Calculated properties

Crystal; Space group; System; Functional; Remark; Result
amorphous Ga-Zn-O with Ga:Zn = 1:2; -; O atom (bonded to 1 Ga and 3 Zn at 1.82 to 2.11 Å), no defects, quench #3; LAK on r²SCAN geometries; "such values missed their lab check; a learned potential made the glass"; ¹⁷O C_Q -1.98 MHz
pentamolybdenum trisilicide; I4/mcm; W5Si3-type crystal, [110] tensile test, cell otherwise free to relax; PBEsol; "the same calculation in r2SCAN missed its lab check; in r2SCAN an instability sets in before the peak"; tensile σ_ideal (first true-stress peak) 29.0 GPa
amorphous In-Zn oxide (In:Zn = 5:1); -; "In atom (bonded to 5 O; 3.02 Å from the defect) at interstitial H (charge +1; as a hydroxyl; nearest metals Zn at 2.5 Å, Zn at 2.5 Å, In at 2.7 Å, In at 2.7 Å and In at 2.8 Å)"; r2SCAN; "not checked against measurements; a learned potential made the glass; without the cell's charged background, about 0.2 eV higher per unit of positive charge; with the core hole its sign may differ"; "ΔEB(In 1s, initial state) with respect to the pristine-film In average 0.32 eV; initial-state indium 1s core-electron binding energy minus that of the same atom without the defect 0.17 eV"
rutile TiO2 with 1 In for Ti and 1 Sb for Ti in 16 formula units; -; lowest arrangement found, stress-free, space group Fmm2, the ideal rutile cell's axes a ≤ b; LDA; "not checked against measurements; the rutile cell can't hold a distortion that may lower it; functionals disagree on whether it's polar; undoped rutile TiO2 comes out much too soft; includes local shifts around the defects"; "mean Ti polar displacement along the a axis 0.000 Å; site-averaged Ti polar displacement δb 0.000 Å; avg. Ti polar shift ∥ c 0.030 Å"
carbon; Fd-3m; substitutional Hf (HfC), charge -1, spin 1/2, about D2d symmetry, nucleus: C with 4 C at 1.54 to 1.57 Å, 2.96 Å from the atom with the most spin, mean of 8 alike; HSE06; -; "A(¹³C) principal value (smallest in magnitude) 7.91 MHz; middle principal component of the carbon-13 HFC tensor (ordered by magnitude) 8.18 MHz; A(¹³C) principal value (largest in magnitude) 9.12 MHz; core-polarization correction to the ¹³C Fermi-contact hyperfine coupling 0.38 MHz"
elementary step CoCl2(ads) + H(ads) → CoCl(ads) + HCl(ads) on Si-terminated CoSi2(111) at a precoverage of 10.8 H nm⁻²; -; simulation cell of 1.12 nm² in the surface plane; RPBE//rev-vdW-DF2; this method puts whole depositions too far uphill; energy change of the surface reaction, each species adsorbed on its own 0.69 eV
bare Au(111); -; ordered monolayer of the phosphonic acid C6H7O3P (R-PO(OH)2 → RPO3* + H2, R = phenyl), 4.58 molecules per nm², 2 per cell; BEEF-vdW on rev-vdW-DF2 geometries; "not checked against measurements; without the herringbone reconstruction"; "SAM formation energy per molecule vs the unfunctionalized surface and gas-phase precursor (negative if exothermic) 1.49 eV; work function of the unfunctionalized surface 5.38 eV"
bare GaAs(110) following bromine adsorption, 8.9 × 10¹⁴ cm⁻² Br added; -; lateral cell area of 1.35 nm²; r²SCAN+rVV10; "a rebuilt layer, which a real surface needn't reach; this method missed its lab check on level shifts"; "energy of the highest occupied electronic state in the slab's upper half, with the vacuum level at zero -6.42 eV; LUMO level of the upper half of the slab relative to vacuum -4.49 eV"